DFT results

LiNbSe3 (R3c, #161) / HSE06 / ΔE_f: -0.9 eV/atom
MoRhAg (Imm2) / PBEsol / ΔE_f: 0.2 eV/atom
InAl2BSb4 (P3m1) / r2SCAN / ΔE_f: 0.1 eV/atom
ordered Ba0.5Sr0.5Zn2 (P6/mmm, #191) / WC (remark: doubtful: it includes the strain energy of another functional's geometry) / ΔE_f: -0.2 eV/atom
Ba2TlTaO6 (Fm-3m, #225) / r2SCAN+D3(BJ)-ATM / ΔE_f: -2.7 eV/atom
MoTiSe4 (P-6m2) / RPA@r2SCAN / ΔE_f: -0.9 eV/atom
Ga2Al2N3Sb (Cm, #8) / PBEsol / ΔE_f: -0.3 eV/atom
Y2BiSbS6 (Pm, #6) / PBEsol / ΔE_f: -1.2 eV/atom
CsKLi2ZrSe4 (P2, #3) / PET-OMAD-S (machine-learned potential) / ΔE_f: -1.3 eV/atom
Ga4In2N4SbP (Cm, #8) / optB86b-vdW (remark: doubtful: it includes the strain energy of another functional's geometry) / ΔE_f: -0.2 eV/atom
La2OTe2 (Ibam, #72) / PBEsol / ΔE_f: -2.3 eV/atom
TiVGe (P4/nmm) / r2SCAN / ΔE_f: -0.6 eV/atom
Ga3AlPSb3 (Cm, #8) / r2SCAN / ΔE_f: -0.3 eV/atom
ilmenite cadmium metastannate / optB86b-vdW (remark: doubtful: it includes the strain energy of another functional's geometry) / ΔE_f: -1.6 eV/atom
Au2AsPSe8 (C2) / r2SCAN+D3(BJ) / ΔE_f: 0.0 eV/atom
CdAgBi (P63mc, #186) / mBEEF / ΔE_f: 0.0 eV/atom